Computed values

r²SCAN predicts that In at the Σ5 symmetric tilt grain boundary with [001] tilt axis and (210) GB plane in bcc Mo (solute on the Mo site 0.3 Å away from the interface plane, boundary area of 0.89 nm² per solute atom) (remark: this method missed its lab check) has a dopant or impurity segregation energy, bulk Mo substitutional site as zero (negative if trapped) of -0.24 eV.